Simulation summary

Ge(OMe)4 adsorbed on α-cristobalite SiO2(101) with 4.9 single silanols per nm², coverage 0.61 per nm², intact
functional: rev-vdW-DF2//r²SCAN+rVV10
remark: the same calculation in r2SCAN+rVV10 missed its lab check
adsorption energy (negative if bound): -1.00 eV